DFT results

Mg2Pd2RhZn5 in P4/mbm, No. 127 | DFT-r2SCAN | nearest-neighbour Pd–Zn distance 2.50 Å | nearest-neighbour Mg–Pd distance 2.54 Å | closest Zn–Zn contact distance 2.57 Å | nearest-neighbour Rh–Zn distance 2.67 Å
LiRh3Si2 in P-3m1, No. 164 | DFT-r2SCAN | nearest-neighbour Rh–Si distance 2.44 Å | nearest-neighbour Li–Rh distance 2.53 Å
La2Rh3GaSi4 in P-4m2 | DFT-r2SCAN | nearest-neighbour Rh–Si distance 2.42 Å | nearest-neighbour Ga–Si distance 2.54 Å | nearest-neighbour La–Si distance 3.20 Å
C36 MgNi2 | DFT-r2SCAN | closest Ni–Ni contact distance 2.34 Å | nearest-neighbour Mg–Ni distance 2.79 Å
O2PbZn in Pmn21, No. 31 | r2SCAN+rVV10 | nearest-neighbour Zn–O distance 1.93 Å | nearest-neighbour Pb–O distance 2.24 Å
Cl6Cs3Ge in P21/c, No. 14 | r2SCAN+rVV10 | nearest-neighbour Ge–Cl distance 2.46 Å | nearest-neighbour Cs–Cl distance 3.28 Å
Ba2O6PdRh in C2/m, No. 12 | DFT-r2SCAN | nearest-neighbour Rh–O distance 1.97 Å | nearest-neighbour Pd–O distance 2.02 Å | nearest-neighbour Ba–O distance 2.62 Å
NiAuIn2 in P-3m1 | DFT-r2SCAN | nearest-neighbour Ni–Au distance 2.60 Å | nearest-neighbour Ni–In distance 2.65 Å
C14H14Br2N6O in P-1, No. 2 | r2SCAN+rVV10 | nearest-neighbour H–O distance 0.98 Å | nearest-neighbour H–N distance 1.03 Å | nearest-neighbour C–H distance 1.08 Å | nearest-neighbour C–N distance 1.32 Å | closest C–C contact distance 1.38 Å | nearest-neighbour C–Br distance 1.89 Å
Nb2RuV in P4/mmm, No. 123 | DFT-r2SCAN | nearest-neighbour Nb–V distance 2.72 Å | nearest-neighbour Nb–Ru distance 2.74 Å
K3Y2NpS6 in C2/m | r2SCAN+rVV10 | nearest-neighbour Y–S distance 2.76 Å | nearest-neighbour Np–S distance 2.82 Å | nearest-neighbour K–S distance 3.14 Å
Ge5SY8 in I-4, No. 82 | DFT-r2SCAN | nearest-neighbour Y–S distance 2.82 Å | nearest-neighbour Y–Ge distance 2.86 Å